First-principles data

At the r²SCAN level, HfZrS2Te2 [Pm] shows a N(E) within ~0.4 eV of E_F of 0.126 states/eV per atom.

According to LDA, B at the C position in SiC [No. 139] (+2% (001) epitaxial strain, dopant fraction 1/16) has a N(E) within ~0.4 eV of E_F of 0.170 states/eV per atom.